Calculated properties

α-cristobalite SiO2 (101) with silanol number αOH = 4.9 nm⁻² (single silanols), N atom (in a molecule with no bond to the surface; bonded to 2 C and Si; accepting an H bond from O) of intact adsorbed SiMe3(NMe2), adsorption density 0.61 nm⁻²; r²SCAN ΔSCF on r²SCAN+rVV10 geometries (remark: its lab check passed, but had no case like this); N 1s binding energy (referenced to the vacuum level of the adsorbate-free surface, calibrated to one measured line): 404.36 eV
β-Si3N4(0001) with 6.0 NH2 and 6.0 NH per nm², surface N atom (bonded to 2 H, and to S of the adsorbate; 1.5 Å above the adsorbate-free surface's top heavy atom) beside reacted atomic S (turned into H2NS (with NH2 from the slab, on Si)), coverage 0.67 per nm²; HSE06 ΔSCF on r²SCAN+rVV10 geometries (remark: its lab check passed, but had no case like this; other products may be lower); N 1s binding energy (referenced to the vacuum level of the adsorbate-free surface, calibrated to one measured line): 403.44 eV; binding energy offset of the nitrogen 1s photoemission peak from the substrate's own peak: 3.00 eV
bare monoclinic-phase HfO2 (-111) substrate, N atom (in C9H17HfN2; bonded to 2 C and Hf, and to Hf of the surface; one of 2 alike) of the adsorbed product of the step HfCp(NMe2)3 → Hf(C5H5)(NMe2)2* + NMe2*, adsorption density 0.76 nm⁻²; r²SCAN ΔSCF on r²SCAN+rVV10 geometries (remark: its lab check passed, but had no case like this; the product may have lower forms); N 1s binding energy (referenced to the vacuum level of the adsorbate-free surface, calibrated to one measured line): 403.32 eV